According to optB88-vdW//rev-vdW-DF2, the reaction CH2CHCH* + O* → CH2CHC* + OH* on Ir(111) (remark: the same calculation in rev-vdW-DF2 missed its lab check) has an activation barrier from the separately adsorbed reactants of 1.36 eV.
According to rev-vdW-DF2, *AlH3Cl + *NiCl → *AlH2Cl + *NiHCl on the mixed Al/Ni-terminated NiAl(110) surface (remark: this method missed its lab check) has an activation barrier from the separately adsorbed reactants of 0.36 eV.